Simulation summary

formula  system  method  remark  result
vacant O site near the boundary between non-crystalline SiO2 and non-crystalline InGaZnO4 (model 2)  site with 1 Ga, 1 In and 2 Zn neighbors in amorphous InGaZnO4, 5.2 Å away from interface 1  DFT (r2SCAN)  one site in one model; shallow levels aren't counted; a nearby site is lower; a lower state of another sort isn't counted; a lower structure may be missing  stable charge state q for any EF in the a-InGaZnO4 gap 2 e
a shorted capacitor of polar (Pca21) Hf0.5Zr0.5O2 (111) between Mo-ended MoN(0001) electrodes  6 cation planes thick, ordered alloy, NiAs-type MoN strained to fit the film, abrupt single-domain model, polarization counted from cubic fluorite  LDA on r²SCAN+rVV10 geometries  the same calculation in HSE06 missed its lab check; the electrode is strained by up to 5.4%  electron SBH at the interface on the tail side of the polarization vector 1.16 eV; φBn at the interface where P points from the film into the electrode 0.92 eV; hole Schottky barrier height with polarization pointing away from the interface 2.81 eV; p-type SBH (polarization into the interface) 3.05 eV
ZrF4(PH3) → ZrF3(PH3) + F (gas phase)  -  B2GP-PLYP-D3(BJ)//ωB97X-D3(BJ)  not checked against measurements  D_0 6.72 eV
the aqueous cleavage of the Si-O bond of Si(OH)3-OGe(OH)3 (a cluster model of SiGe's oxide) by HF  3 further explicit waters, etchant at 1 mol/L, associative path  r²SCAN-D4/SMD//B3LYP-D4  this method missed its lab check  G(product complex) − G(separated reactants) at 25 °C -8.7 kJ/mol